Calculated properties

MgZn3Se4 (space group P-43m, #215), W substituting for Zn, atomically ordered alloy
functional: r2SCAN with HSE06 band edges
remark: spin-orbit coupling matters here, and is left out; less sure for a partly filled d or f shell; the host's gap may be too narrow
transition level above valence band (+2/+1): 1.38 eV
transition level below conduction band (+2/+1): 1.26 eV